First-principles data

Formula; Space group; System; Theory; Remark; Result; experiment
ZnNi2Br6; P-31m; -; HSE06; doubtful; effective mass of electrons 1.81 m₀; -
B4 In2 P1 Sb5; P3m1; under biaxial strain of +1.5% in the (0001) plane, other dimensions fixed; r2SCAN+rVV10; doubtful; total energy per atom referenced to zero strain 5.266 meV atom⁻¹; -
Cu2HgSnTe4 (copper mercury tin telluride); I-42m; -; vdW-DF2; doubtful: it includes the strain energy of another functional's geometry; E_f 0.0 eV per atom; -
Li6WO6 (lithium tungsten oxide); R-3; in the Li6UO6 lattice; PBEsol; -; static εr 12; -
CdAl2O4; P-42m; -; r2SCAN; -; "Hill shear modulus 39.77 GPa; Hill-averaged Young's modulus 107.0 GPa; second-order elastic constant C11 145.5 GPa; second-order elastic constant C12 116.0 GPa; second-order elastic constant C13 82.80 GPa"; -
As1 Cs1 Na2 O4; I-42m; -; optB88-vdW; -; E_f -1.8 eV per atom; -
Sr-Mg-Au-In compound SrMg2Au2In2; R-3m; -; PBEsol; -; DOS within ~0.2 eV of EF 0.411 states/eV per atom; -
alpha-BeO; -; -; PBEsol; -; energy per atom referenced to the P42/mnm structure -19.12 meV atom⁻¹; -
Bi2 Mg1 Mn4 Pd8 Zn1; C2/m; -; r2SCAN; -; bulk modulus K 113 GPa; -
W2VCr2N5 (tungsten vanadium chromium nitride); R3m; -; PBEsol; doubtful; "DOS within ~0.2 eV of EF 0.505 states/eV per atom; spin polarization P close to the Fermi level -3.47 %; highest spin moment of any atom 2.535 μB"; -
Fe-Co compound Fe3Co4; I4/mmm; -; MEAM (force field); -; volume 12 Å^3/atom; -
AlGaTa2O8; Cm; -; HSE06; -; calculated E_gap 5.7 eV; -
Ba2CaS3; P-3m1; -; SevenNet-0+D3(BJ) (machine-learned potential); -; bulk modulus K 51 GPa; -
Gd-Pd-In compound Gd2Pd6In; P-3m1; -; EV93; -; magnetic moment per atom 1.6 μB per atom; -
SiC; P3m1; -; r2SCAN; -; "ρ_calc 3.222 g cm⁻³; mean nearest-neighbour distance 1.885 Å; lattice parameter a 3.078 Å; lattice parameter c 12.59 Å; minimum distance from Si to any other atom 1.884 Å"; SiC (phase not stated): density = 3.2 g/cm³ (fibre)
RbFeO6I; P312; at 5 GPa; M08-SO; -; magnetic moment per atom 0.2 μB per atom; -